Calculated properties

Task: estimate the r2SCAN result for an O atom (bonded to 2 In, 1 Ga and 1 Zn; 3.72 Å from the defect) at an O vacancy (charge +2; the missing O was bonded to 1 In and 3 Zn; nearest metals Zn at 2.2 Å, In at 2.2 Å, Zn at 2.4 Å, Zn at 2.5 Å and Zn at 3.3 Å) in amorphous-phase InGaZnO4 (remark: not checked against measurements; a learned potential made the glass; without the cell's charged background, about 0.2 eV higher per unit of positive charge; with the core hole its sign may differ).
Answer: initial-state ΔBE(O 1s) vs. the O mean in the defect-free film 0.56 eV and initial-state O 1s core-level shift (CLS) from the same atom's binding energy in the pristine structure 0.16 eV

Q: What does r2SCAN give for an O atom (bonded to 4 In; 3.83 Å from the defect) at interstitial H (charge -1; as H on metal; nearest metals In at 1.7 Å, Ga at 2.9 Å, In at 3.0 Å, In at 3.4 Å and In at 3.4 Å) in amorphous oxide with a metal composition of In:Ga:Zn = 3:1:2 (remark: not checked against measurements; a learned potential made the glass; usually not the lowest form at this charge; without the cell's charged background, about 0.2 eV higher per unit of positive charge; with the core hole its sign may differ)?
A: The initial-state ΔBE(O 1s) vs. the O mean in the defect-free film is 0.39 eV and the initial-state O 1s core-level shift (CLS) from the same atom's binding energy in the pristine structure is 0.08 eV.

Q: What does r2SCAN give for an O atom (neighbours Ga at 1.79 Å (which has 4 O), Ga at 1.82 Å (4 O); 3.7 Å from the defect) at an O vacancy (charge +2; the missing O was bonded to 4 Ga; nearest metals Ga at 2.2 Å, Ga at 2.2 Å, Ga at 2.5 Å, Ga at 2.7 Å and Ga at 3.5 Å) in a-In-Ga-O (cation ratio In:Ga = 1:5) (remark: not checked against measurements; a learned potential made the glass; without the cell's charged background, about 0.2 eV higher per unit of positive charge; with the core hole its sign may differ)?
A: The initial-state ΔBE(O 1s) vs. the O mean in the defect-free film is -0.84 eV and the initial-state O 1s core-level shift (CLS) from the same atom's binding energy in the pristine structure is -0.94 eV.

Task: estimate the r2SCAN result for an O atom (bonded to 2 In and 1 Zn; 3.01 Å from the defect) at an O vacancy holding one H (charge +1; as H on metal; the missing O was bonded to 2 In and 1 Zn; nearest metals Zn at 1.8 Å, In at 2.0 Å, In at 2.3 Å, In at 3.3 Å and Zn at 3.5 Å) in amorphous oxide with a metal composition of In:Ga:Zn = 2:1:3 (remark: not checked against measurements; a learned potential made the glass; without the cell's charged background, about 0.2 eV higher per unit of positive charge; with the core hole its sign may differ).
Answer: initial-state ΔBE(O 1s) vs. the O mean in the defect-free film -0.93 eV and initial-state O 1s core-level shift (CLS) from the same atom's binding energy in the pristine structure 0.23 eV

Task: estimate the r2SCAN result for an O atom (neighbours Ga at 1.90 Å (which has 5 O), Zn at 1.91 Å (4 O), Zn at 2.01 Å (5 O), Zn at 2.22 Å (4 O)) in amorphous oxide with a metal composition of In:Ga:Zn = 1:3:6 (defect-free, melt-quenched sample 4) (remark: not checked against measurements; a learned potential made the glass).
Answer: initial-state ΔBE(O 1s) vs. the O mean in the defect-free film 0.15 eV

Q: What does r2SCAN give for an O atom (bonded to 1 In, 2 Ga and 1 Zn; to 2 Ga and 1 Zn without the defect; 3.67 Å from the defect) at an O vacancy holding two H (charge 0; as two H on metals; the missing O was bonded to 2 In, 1 Ga and 1 Zn; nearest metals In at 1.6 Å, Ga at 1.8 Å, Zn at 2.7 Å, In at 3.3 Å and Ga at 3.8 Å) in amorphous oxide with a metal composition of In:Ga:Zn = 1:3:2 (remark: not checked against measurements; a learned potential made the glass; the structure isn't a minimum in HSE06; includes a lasting rearrangement of the glass; with the core hole its sign may differ)?
A: The initial-state ΔBE(O 1s) vs. the O mean in the defect-free film is 0.53 eV and the initial-state O 1s core-level shift (CLS) from the same atom's binding energy in the pristine structure is 0.48 eV.

Task: estimate the r2SCAN result for an O atom (bonded to 2 Ga and 1 Zn; 3.96 Å from the defect) at interstitial H (charge +1; as a hydroxyl; nearest metals Ga at 2.2 Å, Ga at 2.3 Å, Ga at 2.6 Å, Ga at 2.8 Å and Ga at 3.4 Å) in a-Ga-Zn-O (cation ratio Ga:Zn = 2:1) (remark: not checked against measurements; a learned potential made the glass; without the cell's charged background, about 0.2 eV higher per unit of positive charge; with the core hole its sign may differ).
Answer: initial-state ΔBE(O 1s) vs. the O mean in the defect-free film -0.33 eV and initial-state O 1s core-level shift (CLS) from the same atom's binding energy in the pristine structure 0.14 eV

Q: What does r2SCAN give for an O atom (bonded to 2 In and 1 Ga; to 3 In and 1 Ga without the defect; 3.45 Å from the defect) at an O vacancy (charge 0; the missing O was bonded to 3 In and 1 Ga; nearest metals In at 1.9 Å, In at 2.2 Å, In at 2.5 Å, Ga at 3.1 Å and Ga at 3.5 Å) in a-In-Ga-O (cation ratio In:Ga = 3:1) (remark: not checked against measurements; a learned potential made the glass; it may ionize in a larger cell; includes a lasting rearrangement of the glass; with the core hole its sign may differ)?
A: The initial-state ΔBE(O 1s) vs. the O mean in the defect-free film is -0.13 eV and the initial-state O 1s core-level shift (CLS) from the same atom's binding energy in the pristine structure is -0.75 eV.

Q: What does r2SCAN give for an O atom (bonded to 1 In and 3 Zn; 2.70 Å from the defect) at an O vacancy holding two H (charge +2; as one H on metal and a hydroxyl; the missing O was bonded to 3 In and 1 Zn; nearest metals Zn at 2.1 Å, In at 2.1 Å, In at 2.2 Å, In at 2.7 Å and Zn at 2.8 Å) in amorphous In-Zn oxide (In:Zn = 1:3) (remark: not checked against measurements; a learned potential made the glass; without the cell's charged background, about 0.2 eV higher per unit of positive charge; with the core hole its sign may differ)?
A: The initial-state ΔBE(O 1s) vs. the O mean in the defect-free film is 0.01 eV and the initial-state O 1s core-level shift (CLS) from the same atom's binding energy in the pristine structure is -0.01 eV.

Task: estimate the r2SCAN result for an O atom (bonded to 3 Ga; to 4 Ga without the defect; 3.02 Å from the defect) at interstitial H (charge -1; as a hydroxyl; nearest metals Ga at 2.6 Å, Ga at 2.6 Å, Ga at 2.8 Å, Ga at 2.8 Å and Ga at 2.9 Å) in amorphous Ga2O3 (remark: not checked against measurements; a learned potential made the glass; metals trap two of the electrons, and in HSE06 such forms are almost never as stable as charge +1; without the cell's charged background, about 0.2 eV higher per unit of positive charge; with the core hole its sign may differ).
Answer: initial-state ΔBE(O 1s) vs. the O mean in the defect-free film -0.28 eV and initial-state O 1s core-level shift (CLS) from the same atom's binding energy in the pristine structure -0.18 eV

Task: estimate the r2SCAN result for an O atom (bonded to 3 In and 1 Zn; 3.69 Å from the defect) at interstitial H (charge +1; as a hydroxyl; nearest metals Zn at 2.2 Å, In at 2.6 Å, In at 2.7 Å, In at 2.8 Å and In at 2.9 Å) in amorphous In-Ga-Zn oxide (In:Ga:Zn = 10:1:1) (remark: not checked against measurements; a learned potential made the glass; without the cell's charged background, about 0.2 eV higher per unit of positive charge; with the core hole its sign may differ).
Answer: initial-state ΔBE(O 1s) vs. the O mean in the defect-free film -0.14 eV and initial-state O 1s core-level shift (CLS) from the same atom's binding energy in the pristine structure 0.11 eV

Q: What does r2SCAN give for an O atom (bonded to 3 In; 2.87 Å from the defect) at an O vacancy holding two H (charge +2; as one H on metal and a hydroxyl; the missing O was bonded to 4 In and 1 Zn; nearest metals Zn at 2.0 Å, In at 2.3 Å, In at 2.6 Å, In at 2.7 Å and In at 2.8 Å) in a-In-Zn-O (cation ratio In:Zn = 5:1) (remark: not checked against measurements; a learned potential made the glass; without the cell's charged background, about 0.2 eV higher per unit of positive charge; with the core hole its sign may differ)?
A: The initial-state ΔBE(O 1s) vs. the O mean in the defect-free film is -0.35 eV and the initial-state O 1s core-level shift (CLS) from the same atom's binding energy in the pristine structure is 0.09 eV.

Task: estimate the r2SCAN result for an O atom (bonded to 1 Ga and 2 Zn; 1.53 Å from the defect) at interstitial H (charge -1; as a hydroxyl; nearest metals Zn at 2.4 Å, Ga at 2.5 Å, Zn at 2.6 Å, Ga at 2.7 Å and Zn at 2.7 Å) in amorphous oxide with a metal composition of In:Ga:Zn = 1:2:1 (remark: not checked against measurements; a learned potential made the glass; it may ionize in a larger cell; metals trap two of the electrons, and in HSE06 such forms are almost never as stable as charge +1; without the cell's charged background, about 0.2 eV higher per unit of positive charge; with the core hole its sign may differ).
Answer: initial-state ΔBE(O 1s) vs. the O mean in the defect-free film 0.00 eV and initial-state O 1s core-level shift (CLS) from the same atom's binding energy in the pristine structure 0.24 eV

Q: What does r2SCAN give for an O atom (bonded to 1 In, 1 Ga and 1 Zn; 3.42 Å from the defect) at interstitial H (charge +1; as a hydroxyl; nearest metals Zn at 2.3 Å, Zn at 2.6 Å, Zn at 2.7 Å, In at 2.8 Å and In at 2.8 Å) in amorphous oxide with a metal composition of In:Ga:Zn = 4:2:3 (remark: not checked against measurements; a learned potential made the glass; without the cell's charged background, about 0.2 eV higher per unit of positive charge; with the core hole its sign may differ)?
A: The initial-state ΔBE(O 1s) vs. the O mean in the defect-free film is 0.09 eV and the initial-state O 1s core-level shift (CLS) from the same atom's binding energy in the pristine structure is 0.09 eV.

Q: What does r2SCAN give for an O atom (bonded to 2 In and 2 Zn; 3.49 Å from the defect) at interstitial H (charge +1; as a hydroxyl; nearest metals Zn at 2.2 Å, Zn at 2.3 Å, Zn at 2.4 Å, In at 2.8 Å and In at 2.9 Å) in amorphous oxide with a metal composition of In:Ga:Zn = 5:1:6 (remark: not checked against measurements; a learned potential made the glass; without the cell's charged background, about 0.2 eV higher per unit of positive charge; with the core hole its sign may differ)?
A: The initial-state ΔBE(O 1s) vs. the O mean in the defect-free film is 0.13 eV and the initial-state O 1s core-level shift (CLS) from the same atom's binding energy in the pristine structure is 0.40 eV.

Q: What does r2SCAN give for an O atom (bonded to 1 In, 1 Ga and 1 Zn; 3.21 Å from the defect) at an O vacancy holding one H (charge +1; as H on metal; the missing O was bonded to 1 In, 1 Ga and 1 Zn; nearest metals Ga at 1.8 Å, Zn at 1.9 Å, In at 2.2 Å, In at 3.5 Å and Ga at 3.5 Å) in amorphous oxide with a metal composition of In:Ga:Zn = 2:1:2 (remark: not checked against measurements; a learned potential made the glass; without the cell's charged background, about 0.2 eV higher per unit of positive charge; with the core hole its sign may differ)?
A: The initial-state ΔBE(O 1s) vs. the O mean in the defect-free film is -0.23 eV and the initial-state O 1s core-level shift (CLS) from the same atom's binding energy in the pristine structure is 0.10 eV.

Q: What does r2SCAN give for an O atom (bonded to 1 In and 3 Zn; 3.91 Å from the defect) at an O vacancy (charge +2; the missing O was bonded to 1 In and 3 Zn; nearest metals Zn at 1.9 Å, Zn at 2.1 Å, In at 2.2 Å, Zn at 2.5 Å and Zn at 3.6 Å) in amorphous oxide with a metal composition of In:Ga:Zn = 1:1:4 (remark: not checked against measurements; a learned potential made the glass; without the cell's charged background, about 0.2 eV higher per unit of positive charge; with the core hole its sign may differ)?
A: The initial-state ΔBE(O 1s) vs. the O mean in the defect-free film is 0.23 eV and the initial-state O 1s core-level shift (CLS) from the same atom's binding energy in the pristine structure is 0.16 eV.

Task: estimate the r2SCAN result for an O atom (bonded to 2 In, 1 Ga and 1 Zn; 3.20 Å from the defect) at interstitial H (charge +1; as a hydroxyl; nearest metals Ga at 2.4 Å, Zn at 2.5 Å, Ga at 3.1 Å, In at 3.2 Å and Zn at 3.7 Å) in amorphous In-Ga-Zn oxide (In:Ga:Zn = 3:2:1) (remark: not checked against measurements; a learned potential made the glass; without the cell's charged background, about 0.2 eV higher per unit of positive charge; with the core hole its sign may differ).
Answer: initial-state ΔBE(O 1s) vs. the O mean in the defect-free film 0.06 eV and initial-state O 1s core-level shift (CLS) from the same atom's binding energy in the pristine structure 0.43 eV

Task: estimate the r2SCAN result for an O atom (bonded to 3 In and 1 Ga; 3.73 Å from the defect) at an O vacancy holding one H (charge -1; as H on metal; the missing O was bonded to 2 In and 2 Zn; nearest metals Ga at 1.6 Å, In at 1.6 Å, Zn at 2.1 Å, Ga at 3.2 Å and Zn at 3.4 Å) in amorphous oxide with a metal composition of In:Ga:Zn = 3:1:1 (remark: not checked against measurements; a learned potential made the glass; it may ionize in a larger cell; metals trap two of the electrons, and in HSE06 such forms are almost never as stable as charge +1; without the cell's charged background, about 0.2 eV higher per unit of positive charge; with the core hole its sign may differ).
Answer: initial-state ΔBE(O 1s) vs. the O mean in the defect-free film 0.28 eV and initial-state O 1s core-level shift (CLS) from the same atom's binding energy in the pristine structure 0.00 eV

Q: What does r2SCAN give for an O atom (bonded to 2 In and 1 Ga; 3.76 Å from the defect) at interstitial H (charge -1; as H on metal; nearest metals In at 1.7 Å, Ga at 2.5 Å, Ga at 2.6 Å, Ga at 3.3 Å and Ga at 3.3 Å) in amorphous oxide with a metal composition of In:Ga:Zn = 2:2:1 (remark: not checked against measurements; a learned potential made the glass; the structure isn't a minimum in HSE06; usually not the lowest form at this charge; without the cell's charged background, about 0.2 eV higher per unit of positive charge; with the core hole its sign may differ)?
A: The initial-state ΔBE(O 1s) vs. the O mean in the defect-free film is -0.02 eV and the initial-state O 1s core-level shift (CLS) from the same atom's binding energy in the pristine structure is 0.07 eV.

Q: What does r2SCAN give for an O atom (neighbours In at 2.10 Å (which has 5 O), Zn at 2.12 Å (4 O), In at 2.15 Å (6 O), In at 2.18 Å (5 O); 2.73 Å from the defect) at interstitial H (charge -1; as H on metal; nearest metals Zn at 1.7 Å, Zn at 1.9 Å, In at 2.5 Å, Zn at 2.6 Å and Zn at 2.7 Å) in a-In-Zn-O (cation ratio In:Zn = 1:5) (remark: not checked against measurements; a learned potential made the glass; usually not the lowest form at this charge; without the cell's charged background, about 0.2 eV higher per unit of positive charge; with the core hole its sign may differ)?
A: The initial-state ΔBE(O 1s) vs. the O mean in the defect-free film is 0.41 eV and the initial-state O 1s core-level shift (CLS) from the same atom's binding energy in the pristine structure is 0.52 eV.

Task: estimate the r2SCAN result for an O atom (neighbours Zn at 1.93 Å (which has 4 O), Zn at 1.94 Å (4 O), In at 2.08 Å (5 O), In at 2.37 Å (6 O)) in amorphous oxide with a metal composition of In:Ga:Zn = 4:1:1 (defect-free, melt-quenched sample 1) (remark: not checked against measurements; a learned potential made the glass).
Answer: initial-state ΔBE(O 1s) vs. the O mean in the defect-free film 0.13 eV

Task: estimate the r2SCAN result for an O atom (bonded to 4 In; 2.71 Å from the defect) at an O vacancy holding one H (charge +1; as H on metal; the missing O was bonded to 4 In; nearest metals In at 2.1 Å, In at 2.2 Å, In at 2.6 Å, In at 3.0 Å and In at 3.5 Å) in a-In-Zn-O (cation ratio In:Zn = 2:1) (remark: not checked against measurements; a learned potential made the glass; without the cell's charged background, about 0.2 eV higher per unit of positive charge; with the core hole its sign may differ).
Answer: initial-state ΔBE(O 1s) vs. the O mean in the defect-free film -0.33 eV and initial-state O 1s core-level shift (CLS) from the same atom's binding energy in the pristine structure 0.15 eV

Q: What does r2SCAN give for an O atom (bonded to 1 In and 2 Ga; 3.15 Å from the defect) at an O vacancy (charge +2; the missing O was bonded to 1 In and 2 Ga; nearest metals Ga at 1.7 Å, Ga at 2.1 Å, In at 2.8 Å, Zn at 3.0 Å and Ga at 3.4 Å) in amorphous oxide with a metal composition of In:Ga:Zn = 1:4:1 (remark: not checked against measurements; a learned potential made the glass; without the cell's charged background, about 0.2 eV higher per unit of positive charge; with the core hole its sign may differ)?
A: The initial-state ΔBE(O 1s) vs. the O mean in the defect-free film is 0.45 eV and the initial-state O 1s core-level shift (CLS) from the same atom's binding energy in the pristine structure is -0.09 eV.

Q: What does r2SCAN give for an O atom (bonded to 4 In; 3.45 Å from the defect) at an O vacancy (charge 0; the missing O was bonded to 3 In; nearest metals In at 1.8 Å, In at 1.8 Å, In at 2.5 Å, In at 3.4 Å and In at 3.7 Å) in amorphous-phase In2O3 (remark: not checked against measurements; a learned potential made the glass; with the core hole its sign may differ)?
A: The initial-state ΔBE(O 1s) vs. the O mean in the defect-free film is 0.49 eV and the initial-state O 1s core-level shift (CLS) from the same atom's binding energy in the pristine structure is 0.24 eV.

Q: What does r2SCAN give for an O atom (bonded to 1 In and 3 Zn; 3.51 Å from the defect) at interstitial H (charge -1; as a hydroxyl; nearest metals Zn at 2.4 Å, Zn at 2.4 Å, Zn at 2.5 Å, In at 2.7 Å and In at 3.0 Å) in a-In-Zn-O (cation ratio In:Zn = 1:1) (remark: not checked against measurements; a learned potential made the glass; it may ionize in a larger cell; metals trap two of the electrons, and in HSE06 such forms are almost never as stable as charge +1; without the cell's charged background, about 0.2 eV higher per unit of positive charge; with the core hole its sign may differ)?
A: The initial-state ΔBE(O 1s) vs. the O mean in the defect-free film is -0.44 eV and the initial-state O 1s core-level shift (CLS) from the same atom's binding energy in the pristine structure is -0.03 eV.